Computed values

We ran HSE06+D3 on AlPGeS (space group P3m1) and found that its calculated smallest direct gap is 2.735 eV. When InPOS3 (space group P1, triclinic) (on the lattice of GaPOS3) is calculated with B3PW91, the calculated smallest direct gap is 4.136 eV. We ran r2SCAN meta-GGA on MgCu2SiTe3Se (space group Cm, monoclinic) and found that its calculated smallest direct gap is 1.052 eV. We ran r2SCANh on ZnIn2TiO6 (space group R3, rhombohedral) (-3% uniaxial strain along [0001]) and found that its calculated smallest direct gap is 4.015 eV. We ran r2SCAN meta-GGA on Li2GaBS4 (space group I-4) and found that its calculated smallest direct gap is 3.449 eV. When CsNbF6 (space group R-3m) is calculated with HSE06 hybrid DFT, the calculated smallest direct gap is 7.778 eV. We ran B1WC on Sr2CdI6 (space group P-31m) and found that its calculated smallest direct gap is 3.523 eV. When KRbCu2ZrTe4 (space group P2, monoclinic) is calculated with HSE06 hybrid DFT, the calculated smallest direct gap is 2.095 eV. We ran DFT (PBEsol) on In2Al2SbAs3 (space group P-4m2) (+0.75% uniaxial strain along [001]) and found that its calculated smallest direct gap is 0.249 eV. We ran HSE06 hybrid DFT on InAl4Sb5 (space group I-4m2) and found that its calculated smallest direct gap is 1.656 eV, its hole mass (harmonic mean over directions) is 0.196 m_e, its shear modulus (Hill average) is 30.68 GPa, its Young's modulus (Hill average) is 77.32 GPa, its elastic constant C11 is 100.1 GPa and its elastic constant C12 is 22.00 GPa. When FrK2F3 (space group P-3m1) (+1.2% uniaxial strain along [0001]) is calculated with HSE06 hybrid DFT, the calculated smallest direct gap is 7.134 eV, the energy relative to the unstrained cell is 0.317 meV/atom and the uniaxial stress, positive in tension is 0.377 GPa. We ran HSE06 hybrid DFT on HgP2 (space group Pna21) (+1.5% uniaxial strain along [001]) and found that its calculated smallest direct gap is 2.058 eV. When ordered YSc0.5In0.5N2 (space group Cmmm, orthorhombic) (at 8 GPa) is calculated with mBJ, the calculated smallest direct gap is 1.781 eV. When InAl2P2Bi (space group Cm, monoclinic) (on the lattice of InAl2P2Sb) is calculated with HSE06 hybrid DFT, the calculated smallest direct gap is 1.263 eV. When GaN (+4.5% shear strain between [0001] and [1-100]) is calculated with DFT (PBEsol), the calculated smallest direct gap is 1.778 eV. Experimentally, unstrained GaN (P63mc) has a band gap of 3.39 eV (bulk). We ran M08-HX on Sr3Sc2O5S (space group P4/mmm) and found that its calculated smallest direct gap is 6.912 eV.